Calculated properties

crystal & space group & case & functional & remark & result \\
\hline
AlN(0001) with 3/4 ML of F (1 ML = one per top-layer Al atom) & - & Si atom (bonded to 4 H) of intact adsorbed SiH4, coverage 1.00 per nm² & HSE06 ΔSCF on r2SCAN+rVV10 geometries & not checked against measurements; the slab has an unscreened polarization field; a bond of the surface opens & Si 2p3/2 chemical shift referenced to the silicon atom bonded to 4 H in the free SiH$_4$ molecule 0.04 eV \\
amorphous SiO$_2$ with a surface OH density of 4.1 nm⁻² & - & band of the Mo-Cl stretch of Cl bonded to Mo (one mode per cell) at the reacting site before the step O-H* + (O)2MoCl3* → (O)3MoCl2* + HCl (earlier: MoCl5 binds at O-H and loses Cl as HCl, then the grafted group loses Cl as HCl to another O-H), 1.5 nm² cell & rev-vdW-DF2 & not checked against measurements; one small patch, and a learned potential made the glass; less sure, as it couples to atoms that were held & IR intensity per cell from the dynamic dipole normal to the surface 39 km/mol \\
wurtzite zinc oxide & P6$_3$mc & Cu$_{Zn}$-N$_{O}$ pair, charge +3, spin 1/2, about Cs symmetry, nucleus: Cu with 2 O at 1.81 Å and 1 N at 1.88 Å, part of the defect, 1.88 Å from the atom with the most spin & PBEsol on HSE06 geometries & transition-metal guests' couplings missed their lab check; may be spin-contaminated; the orbital term is left out, and may be large & anisotropic part (A∥ − A$_{iso}$)/2 of the ⁶³Cu hyperfine interaction -0.19 MHz \\
wurtzite GaN & P63mc & Mn on Ga's site next to Sn on Ga's site, charge +1, spin 2, about C1 symmetry, nucleus: Ga with 4 N at 1.94 to 1.95 Å, 3.11 Å from the atom with the most spin & PBEsol on HSE06 geometries & - & e²qQ/h for ⁶⁹Ga -3.59 MHz; net unpaired spin inside the atomic Voronoi polyhedron 0.015 electrons \\
amorphous In-Zn oxide (In:Zn = 1:3) & - & Zn atom (bonded to 3 O; to 4 O without the defect; 1.82 Å from the defect) at an O vacancy with one H 2.4 Å away (charge -1; as H on metal; the missing O was bonded to 1 In and 3 Zn; the metals nearest to the vacant site are In at 1.7 Å, Zn at 1.8 Å, Zn at 2.0 Å, Zn at 2.3 Å and In at 3.3 Å) & DFT (r2SCAN) & not checked against measurements; a learned potential made the glass; it may ionize in a larger cell; metals trap two of the electrons, and in HSE06 such forms are almost never as stable as charge +1; without the cell's charged background, about 0.2 eV higher per unit of positive charge; with the core hole its sign may differ & initial-state zinc 1s core-electron binding energy minus its mean value in the film without defects 0.46 eV; initial-state Zn 1s core-level binding energy shift relative to the same atom in the defect-free structure 0.62 eV \\
gaseous LaH3 & - & name: lanthanum trihydride & binary-encounter-Bethe (BEB) theory on G0W0 levels//ωB97X-D3(BJ) & not checked against measurements & electron-impact ionization rate constant (Maxwellian EEDF, T$_e$ = 2 eV) 8.7e-16 m³/s; electron-impact ionization rate constant (Maxwellian EEDF, T$_e$ = 3 eV) 5.2e-15 m³/s; electron-impact ionization rate constant (Maxwellian EEDF, T$_e$ = 5 eV) 2.4e-14 m³/s; electron-impact ionization rate constant (Maxwellian EEDF, T$_e$ = 10 eV) 9e-14 m³/s \\
N$_2$O* decomposition to NO* + N* over Ir(111) in the presence of coadsorbed ethylcyclopentadienyl (EtCp) at 1.9 nm⁻² & - & 1.61 nm² cell & RPBE//rev-vdW-DF2 & the clean surface's cell may differ in width & E$_{TS}$(covered) − E$_{TS}$(clean), both relative to the gas phase 0.31 eV \\
additional iridium atom in the amorphous GeSe$_2$ matrix & - & mean over cells' lowest sites & PBEsol on r2SCAN geometries & not checked against measurements; a learned potential made the glass; the guest binds to a flaw of the glass in some cells; inside a band & (2+/1+) CTL above the VBM -0.38 eV \\
MoI$_4$* → MoI$_3$* + I* on Mo(110) already carrying 14.3 × 10¹⁴ Zn adatoms/cm² & - & 1.12 nm² cell & harmonic transition-state theory on optB88-vdW//rev-vdW-DF2 & the same calculation in rev-vdW-DF2 missed its lab check on clean surfaces' barriers; may be too fast, as any rise to the separated fragments isn't counted & lg(k$_{fwd}$/s⁻¹) at 200 °C 9.2; lg(k$_{fwd}$/s⁻¹) at 300 °C 9.8; lg(k$_{fwd}$/s⁻¹) at 400 °C 10.2; log10 γ at 300 °C, γ = reaction probability per gas-surface collision 0.0 \\
dimerized Ge(100)-(2×1) slab with one Ge–SH and one Ge–H bond per dimer (all Ge–SH on the same side of the row) & - & band of the Ge-H stretch of GeH bonded to three Ge (4 modes per cell) at the reacting site after the step S-H* + HfCl4 → S-HfCl3* + HCl, 1.3 nm² cell & DFT (PBEsol) & not checked against measurements; the product may have lower forms & IR intensity per cell from the dynamic dipole normal to the surface 17 km/mol \\
amorphous indium zinc oxide with an atomic In:Zn ratio of 1:2 & - & Zn atom (bonded to 4 O at 1.94 to 2.01 Å) (the higher in coupling of 2 such), defect-free, quenched sample 7 & DFT (r2SCAN) & such values missed their lab check; a learned potential made the glass & nuclear quadrupole coupling constant C_Q of ⁶⁷Zn -15.0 MHz; η (EFG) 0.41 \\
reaction CCCHCHO* + O* → CCCHCO* + OH* on the Rh(100) surface & - & - & optB88-vdW//rev-vdW-DF2 & not checked against measurements & ΔE of reaction with adsorbates at infinite separation -0.01 eV \\
beta-gallium oxide & C2/m & Zr$_{Ga}$-V$_{Ga}$ pair, on the Ga site with 4 O neighbours at a mean 1.84 Å and the Ga site with 4 O neighbours at a mean 1.84 Å, net spin 2 μB at charge 0 and 1 μB at charge -1 & DD-r2SCAN + one-dimensional multiphonon theory with HSE06 coupling & it has rearranged away from the named sites; one charge is never the lowest (negative U); from an extrapolated curve; such values missed their lab check badly, and real capture can be far faster & σ$_n$(T = 300 K) for direct multiphonon capture of an electron at a defect of charge 0 4.7e-20 cm² \\
the reaction Si2Cl6* → SiCl2SiCl3* + Cl* on Ni-terminated δ-Ni2Si(100) (axes b < a < c) precovered with 22.9 Ni per nm² & - & 1.05 nm² cell & optB88-vdW//rev-vdW-DF2 & the same calculation in rev-vdW-DF2 missed its lab check on clean surfaces' barriers; the saddle is mainly another motion than the bond's breaking; the clean surface's value is doubtful & E$_{TS}$(covered) − E$_{TS}$(clean), both relative to the gas phase -0.38 eV \\
o-hafnium oxide & Pca2$_1$ & Sc$_{Hf}$-H$_{i}$ pair, charge -2, C1 symmetry, local vibrational mode: the 3rd highest of 3 & RPBE at r2SCAN's lattice & - & harmonic vibrational frequency 1065 cm⁻¹ \\
gas-phase dissociation GaCl2(iPr-amd) → GaCl2 + iPr-amd & - & iPr-amd: N,N'-diisopropylacetamidinato & B2GP-PLYP-D3(BJ)//ωB97X-D3(BJ) & not checked against measurements & bond dissociation energy (BDE) at 0 K 4.52 eV \\